r2SCAN+rVV10 gives C16H14Cu2I2N4S2 in P21/c an E$_{form}$ of 0.00 eV/atom.

r2SCAN+rVV10 gives PtTi$_{2}$Te$_{6}$ in P$\bar{3}$1m an E$_{form}$ of -0.62 eV/atom.

r²SCAN predicts that PrMgNi4H4 in Pmn21 has an E$_{form}$ of -0.28 eV/atom.

r2SCAN+rVV10 predicts that CeCl6Rb2 in P-3m1 has an E$_{form}$ of -2.37 eV/atom.

r²SCAN predicts that Sr$_{2}$ZnTaO$_{6}$ in C2/m has an E$_{form}$ of -2.73 eV/atom.

r²SCAN gives TiPdAg$_{2}$ in P4mm an E$_{form}$ of -0.18 eV/atom.

r²SCAN gives Ba$_{2}$CuO$_{2}$F$_{2}$ in I4/mmm an E$_{form}$ of -2.85 eV/atom.

r2SCAN+U+rVV10 gives CuFeBr4 in C2221 an E$_{form}$ of -0.54 eV/atom.